Ca4ZnSe5 [R3m] was studied in DFT-HSE06, where its theoretical bandgap equals 2.5 eV.
Hf4CoGa [P4/nbm] was studied in DFT-r2SCAN, where its compression modulus equals 124 GPa.